Calculated properties

| Formula | Symmetry | Theory | Calculated DD-RSH-CAM direct–fundamental gap difference E<sub>g</sub>,dir − E<sub>g</sub> [eV] |
|---|---|---|---|
| SbPI<sub>6</sub> | #146 | DD-RSH-CAM with spin-orbit coupling | 0.18 |
| BaI<sub>4</sub> | #8 | DD-RSH-CAM with spin-orbit coupling | 0.03 |
| rubidium hydrogen selenide | #26 | DD-RSH-CAM with spin-orbit coupling | 0.00 |
| ThCdAsN | P4/nmm | DD-RSH-CAM with spin-orbit coupling | 0.00 |